DFT results

compound	symmetry	method	density [g/cm3]	E_coh [eV atom⁻¹]
GeRu2O5	C2/c	DFT-r2SCAN	7.08	5.01